Computed values

- Cs2Ca2AsSb (P4mm): HSE06 (remark: doubtful: it includes the strain energy of another functional's geometry) formation energy -0.93 eV per atom